With r²SCAN, we obtain for the (011) surface of SrCuSi (Immm) an adsorption energy of H by r2SCAN of -0.81 eV, an adsorption energy of N by r2SCAN of -0.20 eV and an adsorption energy of H less that of N by r2SCAN of -0.61 eV. Calculations on the (111) face of β1-trinickel silicide (slab: large) with r²SCAN yield an adsorption energy of H by r2SCAN of -1.05 eV, an adsorption energy of O by r2SCAN of -0.31 eV and an adsorption energy of H less that of O by r2SCAN of -0.74 eV.